Calculated properties

* Mg2Hg2S2SeTe (Cm): r2SCAN formation energy -0.80 eV/atom
* TaIrGe (F-43m): RPA@r2SCAN formation energy -0.63 eV/atom